Within r²SCAN+D3(BJ), a P-on-Te substitution (PTe) (3-fold site) in rhombohedral In3Te4 (R-3m, #166) (substitution level 1/16) is found to have a unit cell dimension a of 4.261 Å, a lattice constant c of 40.83 Å, a mean dopant-site bond length (CN = 3) of 2.535 Å and a ΔV_atom/V_atom of -1.164 %.
Within PET-MAD-S 1.6+D3(BJ) (machine-learned potential), CsPbBrCl2 perovskite (P4/mmm, #123) is found to have a cell volume per atom of 37.7 Å3/atom.
Within DFT-PBEsol, the orthorhombic CoFe (100) surface (Cmmm, #65) (film 7.0 angstroms in thickness) is found to have a workfunction of 4.18 eV.
A sheet of WSeS (C2/m) (1 layer) was studied in r²SCAN+D3(BJ), where its electron affinity equals 3.74 eV.
A neutral Hg-on-Te antisite (site 4 of 5) in Cd4Hg2STe5 (P3m1) (36-atom cell, from the pure elements) was studied in MACE-MPA-0 (machine-learned potential), where its ΔE_f equals 1.91 eV.
Within DFT-PBE, the monoclinic MoP4 (001) surface (C2/c, #15) (film 5.5 angstroms in thickness) is found to have a workfunction of 4.99 eV.
monoclinic Cd12Se9TeS2 (Cm, #8) was studied in DFT (LDA), where its theoretical E_gap equals 0.30 eV.
Within DFT (r2SCAN), an In-on-Ti substitution (InTi) in tetragonal BaPbTi2O6 (I4mm, #107) (substitution level 1/6) (remark: doubtful: it includes the strain energy of another functional's geometry) is found to have a substitution energy E_sub of 6.74 eV.